## YZr4Ru5 (110) surface (P4/mmm, No. 123), 6.9 Å film
r²SCAN+SOC results
density of electronic states g(E) within roughly 0.2 eV on either side of the Fermi level: 0.946 states/eV per atom

## RuNi2Ga3 (P4/mmm), (110) surface, 8.5 Å film
BEEF-vdW results
density of electronic states g(E) within roughly 0.2 eV on either side of the Fermi level: 0.437 states/eV per atom

## AgCu2Al4 (10-11) surface (R-3m, No. 166), 12.0 Å film
LDA results
density of electronic states g(E) within roughly 0.2 eV on either side of the Fermi level: 0.361 states/eV per atom

## Ta5Ru, film, in (010) orientation,, about 14 Å thick ({110} on the underlying cubic axes), with Hf for the outermost Ta
AM05 results
density of electronic states g(E) within roughly 0.2 eV on either side of the Fermi level: 1.187 states/eV per atom

## HgBi2 (10-10) surface (P-3m1, No. 164), 7.8 Å film
r2SCAN results
remark: doubtful
density of electronic states g(E) within roughly 0.2 eV on either side of the Fermi level: 0.476 states/eV per atom

## Hf2TiGe2 (P4/mbm, No. 127)
LDA results
density of electronic states g(E) within roughly 0.2 eV on either side of the Fermi level: 0.873 states/eV per atom

## Ru3Ir3Co (11-20) surface (R3m, No. 160), 5.3 Å film
PBEsol results
density of electronic states g(E) within roughly 0.2 eV on either side of the Fermi level: 1.306 states/eV per atom
spin polarization around the Fermi energy: -10.35 %
largest single-site spin moment (m_max): 1.736 μB

## Ba2CaReO6 (I4/m), (100) surface, 8.8 Å film
optB88-vdW results
density of electronic states g(E) within roughly 0.2 eV on either side of the Fermi level: 0.504 states/eV per atom

## BaAgZn2 (11-20) surface (R-3m, No. 166), 9.0 Å film
PBEsol results
density of electronic states g(E) within roughly 0.2 eV on either side of the Fermi level: 0.685 states/eV per atom

## Ti3Zn2Ga (P4/mmm, No. 123)
LDA results
density of electronic states g(E) within roughly 0.2 eV on either side of the Fermi level: 0.983 states/eV per atom

## Ti4TaAl5 (P4/mmm)
r2SCAN results
density of electronic states g(E) within roughly 0.2 eV on either side of the Fermi level: 0.721 states/eV per atom

## PtNi2Si4 (11-20) surface (R-3m, No. 166), 7.3 Å film
PBEsol results
remark: doubtful
density of electronic states g(E) within roughly 0.2 eV on either side of the Fermi level: 0.415 states/eV per atom

## PtPd8 (001) surface (I4/mmm, No. 139), 3.9 Å film
r2SCAN results
density of electronic states g(E) within roughly 0.2 eV on either side of the Fermi level: 1.938 states/eV per atom

## Mg8Pt2Bi3 (110) surface (Cmmm, No. 65), 15.3 Å film
LDA results
density of electronic states g(E) within roughly 0.2 eV on either side of the Fermi level: 0.373 states/eV per atom

## La3Bi2Se (P-3m1, No. 164)
r2SCAN results
density of electronic states g(E) within roughly 0.2 eV on either side of the Fermi level: 0.374 states/eV per atom
G_Hill: 32.14 GPa
E_VRH: 81.06 GPa
single-crystal elastic constant C11: 97.04 GPa
single-crystal elastic constant C12: 30.41 GPa
single-crystal elastic constant C13: 42.90 GPa

## Ba2AuO4 (I4/mmm)
r²SCAN+D3(BJ) results
density of electronic states g(E) within roughly 0.2 eV on either side of the Fermi level: 0.079 states/eV per atom

## AuIn3, (100) film, about 10 Å thick
r2SCAN results
density of electronic states g(E) within roughly 0.2 eV on either side of the Fermi level: 0.451 states/eV per atom

## TiPdNiSn (110) surface (F-43m, No. 216), 6.6 Å film
HSE06 results
density of electronic states g(E) within roughly 0.2 eV on either side of the Fermi level: 0.588 states/eV per atom

## beta-RhBi2 (010) surface, 12.8 Å film
HSE06 results
density of electronic states g(E) within roughly 0.2 eV on either side of the Fermi level: 0.307 states/eV per atom

## Y4Ga2O (100) surface (I4/mmm, No. 139), 9.0 Å film
BEEF-vdW results
density of electronic states g(E) within roughly 0.2 eV on either side of the Fermi level: 0.715 states/eV per atom

## NbNi3 (Pmmn)
PBEsol results
density of electronic states g(E) within roughly 0.2 eV on either side of the Fermi level: 0.654 states/eV per atom

## Y8Zn2In (010) surface (C2/m, No. 12), 7.7 Å film
r2SCAN results
density of electronic states g(E) within roughly 0.2 eV on either side of the Fermi level: 1.271 states/eV per atom

## LaAu2In2 (I4/mmm, No. 139)
PBEsol results
density of electronic states g(E) within roughly 0.2 eV on either side of the Fermi level: 0.524 states/eV per atom
G_Hill: 23.13 GPa
E_VRH: 63.97 GPa
single-crystal elastic constant C11: 107.9 GPa
single-crystal elastic constant C12: 77.21 GPa
single-crystal elastic constant C13: 81.44 GPa

## Y4ZnGa3 (010) surface (Imm2, No. 44), 6.4 Å film
r2SCAN results
density of electronic states g(E) within roughly 0.2 eV on either side of the Fermi level: 1.035 states/eV per atom